Si2N2O (Cmc21), Al on Si's site next to O on N's site, in its lowest form at each charge
functional: DD-r2SCAN
remark: not checked against measurements
trap level Et − Ev (+1/0): 0.92 eV
pressure derivative of the (+1/0) level position above the valence-band maximum: 11 meV/GPa
pressure coefficient of EC − ε(+1/0): 52 meV/GPa

Mo-substitutional Os in freestanding ML 2H-MoSe2
functional: hybrid DFT (HSE06)
remark: a charge is only barely stable; such values missed their lab check
trap level Et − Ev (0/−1): 1.86 eV
trap depth Ec − Et (0/−1): 0.12 eV
ε(0/-1) − E_vac: -3.87 eV

zinc blende CdS (F-43m, cubic), Sc incorporated on the Cd sublattice (ScCd)
functional: HSE06 + a hydrogenic model with r2SCAN's band mass
remark: less sure for a partly filled d or f shell; this method missed its lab check
trap level Et − Ev (+1/0): 2.08 eV
trap depth Ec − Et (+1/0): 0.03 eV

alpha-Al2O3 (R-3c), interstitial Mo, net spin 1 μB at charge +5 and 2 μB at charge +4
functional: hybrid DFT (HSE06)
remark: the same atoms are lower as another defect; an unsure charge correction
trap level Et − Ev (+5/+4): 0.51 eV
trap depth Ec − Et (+5/+4): 7.60 eV

baddeleyite-type HfO2, F-In pair (FO–InHf), lowest-energy structure taken separately for each charge
functional: DD-r2SCAN
remark: not checked against measurements
trap level Et − Ev (+1/0): 0.83 eV
pressure derivative of the (+1/0) level position above the valence-band maximum: -1 meV/GPa
pressure coefficient of EC − ε(+1/0): 9 meV/GPa

ordered Mg0.25Zn0.75Se (P-43m, cubic), P incorporated on the Se sublattice (PSe), chemically ordered alloy
functional: DD-RSH-CAM
remark: this method missed its lab check
trap level Et − Ev (+1/0): 0.72 eV
trap depth Ec − Et (+1/0): 2.65 eV
trap level Et − Ev (0/−1): 1.11 eV
trap depth Ec − Et (0/−1): 2.26 eV

Ti adatom on free-standing monolayer TiS3
functional: r2SCAN+rVV10
remark: depends on the cell's size; the same atoms are lower as another defect; such values missed their lab check
trap level Et − Ev (+1/0): 0.21 eV
trap depth Ec − Et (+1/0): 0.31 eV
ε(+1/0) − E_vac: -5.38 eV

β-Si3N4 (P63/m), interstitial Fe, in its lowest form at each charge
functional: hybrid DFT (HSE06)
remark: not checked against measurements
trap level Et − Ev (+2/+1): 1.45 eV
pressure derivative of the (+2/+1) level position above the valence-band maximum: -2 meV/GPa
pressure coefficient of EC − ε(+2/+1): 16 meV/GPa

Si2CN4 (Aea2), Ti on C's site
functional: DD-RSH-CAM
remark: less sure for a partly filled d or f shell; the carriers may be the host's own; a charge may not be stable; this method missed its lab check
trap level Et − Ev (+2/+1): 0.81 eV
trap depth Ec − Et (+2/+1): 6.65 eV
trap level Et − Ev (0/−2): 5.19 eV
trap depth Ec − Et (0/−2): 2.26 eV
trap level Et − Ev (−2/−3): 5.81 eV
trap depth Ec − Et (−2/−3): 1.65 eV

ordered Ga0.125Al0.875N (Cm, monoclinic), Sr incorporated on the Al sublattice (SrAl), ordered compound, not a random alloy, Wyckoff site 2a, 4 × N at d_avg = 1.90 Å
functional: DD-RSH-CAM
remark: a lower state may be missing; this method missed its lab check
trap level Et − Ev (+2/+1): 0.68 eV
trap depth Ec − Et (+2/+1): 5.31 eV
trap level Et − Ev (+1/0): 1.35 eV
trap depth Ec − Et (+1/0): 4.64 eV
trap level Et − Ev (0/−1): 1.98 eV
trap depth Ec − Et (0/−1): 4.00 eV

argutite (GeO2), Ga-Si pair (GaGe–SiGe), lowest-energy structure taken separately for each charge
functional: HSEsol
remark: not checked against measurements
trap level Et − Ev (0/−1): 0.25 eV
pressure derivative of the (0/-1) level position above the valence-band maximum: -4 meV/GPa
pressure coefficient of EC − ε(0/-1): 56 meV/GPa

vanadium on Zr's site in free-standing monolayer 1T-ZrSe2
functional: r2SCAN+rVV10
remark: depends on the cell's size; the carrier is lower when delocalised; such values missed their lab check
trap level Et − Ev (+2/0): -0.46 eV
trap depth Ec − Et (+2/0): 1.30 eV
ε(+2/0) − E_vac: -6.45 eV

β-Ga2O3 (C2/m, monoclinic), N-Zn pair (NO–ZnGa), lowest-energy structure taken separately for each charge
functional: DFT (r2SCAN)
remark: the pair may not be bound; its two charges lie on unlike sites or axes; not checked against measurements
trap level Et − Ev (−1/−2): 2.37 eV
pressure derivative of the (-1/-2) level position above the valence-band maximum: 20 meV/GPa
pressure coefficient of EC − ε(-1/-2): 25 meV/GPa

A-type La2O3, Zr-vacancy pair (ZrLa–VO), lowest-energy structure taken separately for each charge
functional: DD-r2SCAN
remark: not checked against measurements
trap level Et − Ev (+3/+2): 4.37 eV
pressure derivative of the (+3/+2) level position above the valence-band maximum: -29 meV/GPa
pressure coefficient of EC − ε(+3/+2): 32 meV/GPa

ordered inverse spinel Zn2SnO4 (P4122, tetragonal), Pt incorporated on the Sn sublattice (PtSn)
functional: G₀W₀@r2SCAN + r2SCAN relaxation energies
remark: spin-orbit coupling matters here, and is left out; less sure for a partly filled d or f shell; the carriers may be the host's own; a charge may not be stable; the host's gap may be too narrow; not converged with the cell's size; not checked against measurements
trap level Et − Ev (+1/0): 0.83 eV

diamond cubic Si (Fd-3m, cubic), Au-Na pair (Au_Si–Na_i), lowest-energy structure taken separately for each charge
functional: hybrid DFT (HSE06)
remark: the spin is unsure
trap level Et − Ev (+1/0): 0.29 eV
pressure derivative of the (+1/0) level position above the valence-band maximum: -6 meV/GPa
pressure coefficient of EC − ε(+1/0): -12 meV/GPa